Simulation summary

Within r2SCAN+rVV10 with HSE06 band edges, oxygen replacing arsenic ($\mathrm{O_{As}}$) in orthorhombic Mg$_5$Rb$_2$As$_4$ in Cmcm, no. 63 (site 8f at 0 0.27 0.1) is found to have a number of unpaired electrons in the +1 charge state of 0.00, a number of unpaired electrons in the 0 charge state of 1 and a number of unpaired electrons in the -1 charge state of 0.00. Vanadium replacing uranium in orthorhombic PbUO$_8$Se$_2$ in Pmc2$_1$, no. 26 was studied in r2SCAN with HSE06 band edges (remark: further charges may be stable), where its number of unpaired electrons in the +3 charge state equals 0.00, its number of unpaired electrons in the 0 charge state equals 1 and its number of unpaired electrons in the -1 charge state equals 0.00. Zr on Lu's site in Lu2Ti4O11 in C2/c was studied in r2SCAN with HSE06 band edges (remark: further charges may be stable), where its number of unpaired electrons in the +1 charge state equals 0.00 and its number of unpaired electrons in the 0 charge state equals 1. Nitrogen replacing selenium ($\mathrm{N_{Se}}$) in tetragonal Ba$_2$TeSe$_2$ in I4/mmm, no. 139 was studied in r2SCAN+rVV10 with HSE06 band edges, where its number of unpaired electrons in the +1 charge state equals 2, its number of unpaired electrons in the 0 charge state equals 1 and its number of unpaired electrons in the -1 charge state equals 0.00.